r²SCAN gives W in fcc Cu at the Σ = 11 symmetric tilt boundary, GB plane (332), rotation axis [1-10] (substituting for Cu 3.6 Å from the boundary plane, one solute atom per 1.20 nm²) (remark: this method missed its lab check) a solute segregation energy, referenced to a substitutional site in bulk Cu (negative values favour segregation) of -0.11 eV.